Formula; Space group; Case; Method; Remark; Result
Al4 Ir5 W1; P4/mmm; (110) slab, 8.2 Å slab; r²SCAN; -; calculated band-gap energy 0.00 eV
Co2 Sc7 Se2; Imm2; vanadium dopant on a Sc site (next to 3 Se), on 1 of 21 sublattice sites; N12; -; "near-Fermi-level density of states (DOS, window half-width ≈ 0.4 eV) 0.889 states/eV per atom; spin polarization near the Fermi level -2.71 %; net magnetic moment of the simulation cell (spin only) 0.749 μB; maximum spin magnetic moment on a single atom 1.493 μB"
S7 Ta2 Te1 W2; P3m1; vanadium dopant on a W site (next to 3 S and 3 Te), on 1 of 8 sublattice sites; HSE06+D3(BJ); doubtful: it includes the strain energy of another functional's geometry; energy of substitution -0.33 eV
Co1 Ni1 O6 Y2; R-3; neutral Co on the Y site, supercell size: 40 atoms; r2SCAN+rVV10; -; "net magnetic moment of the simulation cell (spin only) 16 μB; maximum spin magnetic moment on a single atom 2.872 μB"
In2 S3; Cmc2_1; atomically thin sheet, 2-layer; r2SCAN-L; -; VBM depth below vacuum 6.72 eV
Au5 Hf1 Zn4; P4/mmm; -; HSE06; -; calculated band-gap energy 0.00 eV
Sb2 Te5; C2/m; atomically thin sheet, 1-layer-thick film; rVV10; -; calculated minimum direct band gap 0.972 eV
LaIrRhAs2; P4/nmm; -; MACE-MPA-0 (machine-learned potential); -; formation energy from the elements -0.91 eV atom⁻¹
MgAgBi; F-43m; (110) surface, 21.1 Å film; HSEsol; -; calculated band-gap energy 0.00 eV
C2 Ti2 W1; R3m; -; HSE06; -; near-Fermi-level density of states (DOS, window half-width ≈ 0.4 eV) 0.184 states/eV per atom
Al1 Pd1 Sr2; R3m; -; r²SCAN; -; "cell length a 4.384 Å; unit-cell parameter c 24.92 Å; calculated density 3.707 g/cm3; mean distance to the closest neighbouring atom 2.934 Å; separation of the closest pair of atoms 2.531 Å"
Ge2 Mn2 Y1; I4/mmm; (100) slab, 3.9 Å slab; PBEsol; -; net spin moment 1.16 μB per atom